Calculated properties

compound & space group & case & functional & remark & result \\
\hline
hexagonal GaSn2Y6 & P-62m & neutral Ga-on-Sn antisite defect, vs. pure elements, 27 atoms/cell & GGA-PBEsol & - & formation energy E_f 0.77 eV \\
Sc3GeTe2 & C2/c & Sb substituting for Ge, 1 in 6 & GGA-PBEsol & - & substitution energy -0.14 eV \\
double perovskite BiLuO6Sr2 & - & - & HSE & - & unit-cell edge length a 5.846 angstrom; b 5.944 angstrom; cell parameter along the c axis 10.16 angstrom; mass per unit volume 7.529 g/cm3; average nearest-neighbor distance 2.184 angstrom; β angle of the conventional unit cell 125.0 ° \\
rhombohedral CGePb2 & R3m & (11-20) surface plane, 6.1 Å thick layer & r²SCAN & - & E_vac − EF 3.25 eV \\
KRbMnF5 & Pmmm & - & B3PW91 & - & computed band-gap energy 3.08 eV \\
monoclinic Pb4Se3Te & C2/m & neutral Te-on-Pb antisite defect (site 1 of 5), vs. pure elements, 32 atoms/cell & r²SCAN+rVV10 & - & formation energy E_f 2.22 eV \\
tetragonal SnTi2V & P4/mmm & (110) surface plane, 7.0 Å thick layer & r²SCAN & - & E_vac − EF 4.52 eV \\
tetragonal SeTe2Y3 & I4/mmm & (110) surface plane, 11.8 Å thick layer & r²SCAN & - & E_vac − EF 3.01 eV \\
trigonal P2Pt2SrY & P-3m1 & - & r²SCAN & - & ΔEf -1.41 eV atom⁻¹ \\
tetragonal Cr2Mn3V & P4/mmm & (101) surface plane, 8.0 Å thick layer & HSE & doubtful: it includes the strain energy of another functional's geometry & surface energy 3.67 J/m² \\
Y6ScGaN8 & P2/m & neutral Li interstitial, 32-atom cell & mBEEF & - & computed maximum gap around the Fermi energy 0.743 eV; computed HOMO-LUMO energy gap ΔEHL 0.000 eV \\
tetragonal AgI2Tl & I4/mcm & (100) surface plane, 12.3 Å thick layer & sX-LDA & - & CBM depth below vacuum 4.67 eV \\
tetragonal CoFe9Pt2 & P4/mmm & Ag at the Fe position (site 3 of 4), 1 of 18 replaced & PBEsol+DMFT & - & largest persistent d-electron local moment in the paramagnet 2.527 Bohr magnetons; largest instantaneous d-shell magnetic moment 2.750 Bohr magnetons \\
trigonal Mo2S8SnW & P3m1 & - & GGA-PBEsol & - & density of states N(E) averaged over approximately EF ± 0.4 eV 0.094 states/eV per atom \\
LaAu2Ge2 & Fmmm & - & MACE-MPA-0 (machine-learned potential) & - & average volume per atom 21.4 A^3/atom \\
cubic IrSbTe & P213 & (001) surface plane, 12.8 Å thick layer & GGA-PBEsol & - & computed direct gap Eg,dir 0.395 eV \\